## rutile-structured SnO2(110) after surface fluorination to 9.3 F/nm², ligand transfer F* + HBr → Br* + HF, which hands Br to a top Sn atom (originally bonded to 5 O and 1 F), cell area 1.29 nm²
r²SCAN+rVV10 results
remark: sensitive to the slab's thickness
transition-state Bader charge of the reacting Sn atom: 2.56 e
transition-state Bader charge of the reacting F atom: -0.72 e
transition-state Bader charge of the reacting H atom: 0.57 e
transition-state Bader charge of the reacting Br atom: -0.45 e